Calculated properties

We ran r²SCAN on tetragonal Al5MnPd4(110) surface (P4/mmm, tetragonal) (film thickness 8.5 Å) and found that its electron work function is 4.77 eV.